{"formula": "SnGdN", "sg": "P4/nmm, tetragonal", "case": "at 1 GPa", "xc": "DFT (PBEsol)", "atomic volume [A^3/atom]": 20.8}
{"formula": "Y2NBi", "sg": "P4/nmm", "xc": "HSE06 hybrid DFT", "atomic volume [A^3/atom]": 23.2}
{"formula": "PtNiMo₂Ti₈", "sg": "I4/mmm, tetragonal", "xc": "r2SCAN meta-GGA", "lattice parameter a [Å]": 4.448, "lattice constant c [Å]": 19.02, "ρ [g/cc]": 7.312, "average nearest-neighbor distance [Å]": 2.688}
{"formula": "In₂PtSc₃", "sg": "P4/mmm, tetragonal", "xc": "DFT (PBEsol)", "atomic volume [A^3/atom]": 20.2}